DFT results

Compound; Case; Functional; Remark; Result
the gas-phase ligand exchange MoBr4 + AlCl3 → MoBr3Cl + AlBrCl2; -; ωB97M-V//ωB97X-D3(BJ); not checked against measurements; "reaction enthalpy at 298 K 7.6 kJ/mol; Gibbs energy of reaction at 100 °C and 1 bar -1.4 kJ/mol; Gibbs energy of reaction at 200 °C and 1 bar -3.9 kJ/mol; Gibbs energy of reaction at 300 °C and 1 bar -6.5 kJ/mol; Gibbs energy of reaction at 400 °C and 1 bar -9.0 kJ/mol"
free-standing wurtzite (P6_3mc) AlN(10-10) slab with 6 cation layers; 2×1 supercell, 4 H2O adsorbed on each surface per 31 Å² cell; one-shot HSE06 on r2SCAN+rVV10 orbitals and geometries; "this method missed its lab check; sensitive to the arrangement of H; the k-mesh can miss a band edge"; ionisation energy (from the bulk band edge, mean of both faces) 7.60 eV
amorphous In-Ga-Zn-O (In:Ga:Zn = 10:1:1); "O atom (neighbours In at 2.06 Å (which has 4 O), In at 2.20 Å (6 O), In at 2.20 Å (6 O), In at 2.42 Å (5 O); 2.83 Å from the defect) at an O vacancy (charge 0; the missing O was bonded to 2 In and 1 Ga; nearest metals Ga at 1.8 Å, In at 2.1 Å, In at 2.6 Å, In at 3.1 Å and In at 3.2 Å), broadening of 1 eV, energy axis shifted so the ZnO peak matches experiment"; r2SCAN with a full core hole; "not checked against measurements; a learned potential made the glass; it may ionize in a larger cell"; "peak cross-section of the O K-edge absorption (1st of 3 peaks) 1.26 Mb; peak cross-section of the O K-edge absorption (2nd of 3 peaks) 0.57 Mb; peak cross-section of the O K-edge absorption (3rd of 3 peaks) 0.50 Mb"
Si(111):H; neutral Ge atom on Si's site, in-plane supercell area 1.15 nm²; HSE06-D3(BJ)//r2SCAN+rVV10; r2SCAN+rVV10 missed its lab check; "segregation energy from the eighth atomic layer to the top atomic layer (negative if favourable) 0.12 eV; segregation energy from the eighth atomic layer to the second atomic layer (negative if favourable) 0.01 eV; segregation energy from the eighth atomic layer to the third atomic layer (negative if favourable) 0.00 eV; segregation energy from the eighth atomic layer to the fourth atomic layer (negative if favourable) 0.00 eV"
gas-phase reaction WO2(OiPr)2 → WO2(OH)(OiPr) + propene; -; ωB97M(2)//PBE0-D3(BJ); not checked against measurements; activation enthalpy at 298 K (one step) 211.8 kJ/mol
aqueous conversion of [Al(C2H5O7P2)(OH)(H2O)3]⁻ (octahedral, singlet, ligand bound by 2 phosphoryl O, protonated at alcohol O and phosphoryl O) to [Al(C2H6O7P2)(OH)2(H2O)2]⁻ (octahedral, singlet, ligand bound by 2 phosphoryl O, protonated at alcohol O and phosphoryl O ×2); "balanced by liquid water; ligand, in any protonation state: 1-hydroxyethane-1,1-diphosphonate"; ωB97M-V/SMD//B3LYP-D4 with no outer waters; not checked against measurements; standard Gibbs energy change at 25 °C 2.8 kJ/mol
gas-phase reaction Ru(EtCp)(dmpd) + NH3 → Ru(EtCp)(NH2) + Hdmpd; dmpd: 2,4-dimethylpentadienyl; transition-state theory on CCSD(T)//PBE0-D3(BJ); "not checked against measurements; the saddle lies below the separated products; the barrier from the reactants' complex may be much higher"; "log10 of the rate per molecule in s⁻¹ under 100 Pa of the co-reactant (200 °C) -14.4; log10 of the rate per molecule in s⁻¹ under 100 Pa of the co-reactant (300 °C) -10.1; log10 of the rate per molecule in s⁻¹ under 100 Pa of the co-reactant (400 °C) -7.0"
ferroelectric Pca2_1 Hf0.5Zr0.5O2(001) film sandwiched between Mo(110) electrodes under short-circuit conditions; 8 cation planes thick, ordered alloy, bcc Mo strained to fit the film, abrupt single-domain model, polarization counted from cubic fluorite, with 1/6 O removed for each outermost cation at its top interface, polarized away from the top interface; r2SCAN+rVV10; not checked against measurements; shift of the top interface's electron barrier from the stoichiometric interface's 0.06 eV